Computed values

outward migration of carbon at the Rh(211) stepped surface, 1.4 C atoms/nm², from the lowest-energy site at a depth of 2.15–4.3 Å to the lowest-energy site within 2.15 Å below the surface by RPBE + harmonic transition-state theory on rescaled rev-vdW-DF2 geometries and vibrations (remark: the same calculation in rev-vdW-DF2 missed its lab check) -> log₁₀[k(200 °C)/s⁻¹] -2.9, log₁₀[k(300 °C)/s⁻¹] -0.2, log₁₀[k(400 °C)/s⁻¹] 1.8
an intermediate of the gas-phase ligand exchange AlH(CH3)2 + Al(N(CH3)2)3 → AlH(N(CH3)2)(CH3) + Al(N(CH3)2)2(CH3), singlet, with both the old and the new bonds by ωB97X-D3(BJ) -> length of the Al–C bond that is cleaved in the reaction 2.14 Å, MBO of the Al–C bond that breaks in the reaction 0.56, length of the Al–N bond that is cleaved in the reaction 1.95 Å, MBO of the Al–N bond that breaks in the reaction 0.65, d(Al–N) for the bond formed by the reaction 1.94 Å, bond order (Mayer) of the Al–N bond formed on going from reactants to products 0.62
amorphous SiO$_2$ with 1.4 free OH per nm², ligand transfer O* + POCl3 → O-POCl2* + Cl*, which hands Cl to a top Si atom (originally bonded to 4 O), cell area 1.45 nm² by transition-state theory on r²SCAN+rVV10 (remark: not checked against measurements; a lower path may exist; one patch of a glass that a learned potential made; the site is in a strained three-membered ring; the surface is metastable, as it has a lower form) -> common logarithm of the reaction frequency per free site in s⁻¹ at 150 °C, gas supplied at 1 Torr -17.7, common logarithm of the reaction frequency per free site in s⁻¹ at 250 °C, gas supplied at 1 Torr -14.3, common logarithm of the reaction frequency per free site in s⁻¹ at 350 °C, gas supplied at 1 Torr -11.9, log10 of the surface reaction rate constant in s⁻¹ at 150 °C, from the adsorbed state -14.7, log10 of the surface reaction rate constant in s⁻¹ at 250 °C, from the adsorbed state -9.6, log10 of the surface reaction rate constant in s⁻¹ at 350 °C, from the adsorbed state -6.1
Mn-for-Sc substitution at the Σ11 (113)[1-10] STGB of L1₂-ordered Al$_3$Sc, solute coverage 1.81 atoms/nm² by PBEsol -> μ(Mn solute) 2.83 μ_B
Si-site As at the symmetric tilt grain boundary with (114) boundary plane and [1-10] tilt axis in C11b MoSi$_2$, solute swapped for a Si atom 3.5 Å from the plane of the boundary, one per 0.81 nm² of boundary area by r2SCAN (remark: not checked against measurements) -> segregation energy E$_{seg}$ (zero: solute substituting in bulk MoSi$_2$, negative: bound) -0.11 eV
unmodified palladium (111), ordered monolayer of the amine C6H7N (R-NH2 → RNH2*, R = phenyl), Γ = 3.81 molecules nm⁻², 2/cell by optB88-vdW on rev-vdW-DF2 geometries (remark: this kind of calculation missed its lab check; r2SCAN+rVV10's magnetism here may be an artefact; such changes were mostly too negative; noisy by about 0.05 eV) -> Φ$_{coated}$ − Φ$_{uncoated}$ -2.13 eV
Ta in Im-3m, N–vacancy complex, exposed to NH$_3$ and H$_2$ at 1 bar each, equilibrium vacancy population, compound formation suppressed by r2SCAN (remark: not checked against measurements; beyond the dilute limit, so only a formal value) -> log10 of the nitrogen solubility (atoms per host atom) at 400 °C -1.0, log10 of the nitrogen solubility (atoms per host atom) at 800 °C 0.5
cubic Y2O3 in Ia-3, Cu on Y's site, on the Y site with 6 O neighbours at a mean 2.28 Å, net spin 2 μB at charge +2 and 1 μB at charge +1 by DD-r²SCAN (remark: the same atoms are lower as another defect) -> offset ΔQ of the potential energy curve minima for charge states +2 and +1 2.63 amu^½ Å, largest shift in atomic position between the relaxed +2 and +1 charge states 0.16 Å